We ran r²SCAN+D3(BJ) on a neutral Te interstitial in Hf4Se7Te in P3m1 (36-atom cell) and found that its density of states within about 0.4 eV of the Fermi energy is 0.135 states/eV per atom.
When In-site Mg in tetragonal BaAuIn2Ge in I4mm (1 in every 10 substituted) is calculated with HSE, the density of states within about 0.4 eV of the Fermi energy is 0.286 states/eV per atom.
We ran optB88-vdW on orthorhombic Pt3ZnPbSb in Amm2 and found that its density of states within about 0.4 eV of the Fermi energy is 0.358 states/eV per atom.
We ran r²SCAN on a neutral Ga antisite on the vanadium site in tetragonal VRh2Ga in I4/mmm (32 atoms/cell) and found that its density of states within about 0.4 eV of the Fermi energy is 0.600 states/eV per atom, its spin polarization near EF is 44.94 %, its net spin magnetic moment per cell is 5.889 μB and its maximum local spin moment is 0.912 μB.
When trigonal W2Mo4C5Si in P3m1 is calculated with r²SCAN, the density of states within about 0.4 eV of the Fermi energy is 0.322 states/eV per atom.
We ran r²SCAN+rVV10 on trigonal Pt2In3 in P-3m1 and found that its density of states within about 0.4 eV of the Fermi energy is 0.226 states/eV per atom.
When Sc-site Y (next to 1 C, 1 N and 4 O) in tetragonal Sc4CNO2 in I4/mmm (1 in every 16 substituted) is calculated with GAM, the density of states within about 0.4 eV of the Fermi energy is 0.216 states/eV per atom.
We ran r²SCAN-L on Y-site Sc (17-fold site) in monoclinic Y3Ag3Ga8 in C2/m (1 in every 6 substituted) and found that its density of states within about 0.4 eV of the Fermi energy is 0.304 states/eV per atom.